DFT results

## Ni<sub>3</sub>Fe [P6<sub>3</sub>/mmc], Mn-on-Fe substitution, substitution level 1/6
SevenNet-l3i5 (machine-learned potential) results
ΔE<sub>sub</sub>: -0.1 eV

## CrB-type zirconium monosilicide, Ge-on-Si substitution, substitution level 1/12
rev-vdW-DF2 results
remark: doubtful: it includes the strain energy of another functional's geometry
ΔE<sub>sub</sub>: 0.4 eV

## Nb<sub>2</sub>Ru<sub>6</sub>B [Fm-3m], Ta-on-Nb substitution, substitution level 1/8
PET-OMat-S (machine-learned potential) results
ΔE<sub>sub</sub>: -0.3 eV

## W<sub>2</sub>MoVTe<sub>8</sub> [P3m1], Sb-on-Te substitution (site 3 of 8), substitution level 1/24
SCAN+rVV10 results
remark: doubtful: it includes the strain energy of another functional's geometry
ΔE<sub>sub</sub>: 1.1 eV

## Au2Zn2Al [P2/c], Si substituting for Al, 1 in 6
r2SCAN results
ΔE<sub>sub</sub>: 1.1 eV

## K<sub>5</sub>PdO<sub>2</sub>I [P4/mmm], Ca-on-K substitution (14-fold site), substitution level 1/20
LDA results
remark: doubtful: it includes the strain energy of another functional's geometry
ΔE<sub>sub</sub>: -0.6 eV

## Hf<sub>3</sub>NbS<sub>8</sub> [P-3m1], As-on-S substitution (site 3 of 4), substitution level 1/24
rVV10 results
ΔE<sub>sub</sub>: 3.0 eV

## LiTlPb<sub>2</sub>O<sub>6</sub> [R3], Sc-on-Pb substitution (site 2 of 2), substitution level 1/8
PET-OMat-S (machine-learned potential) results
ΔE<sub>sub</sub>: -5.3 eV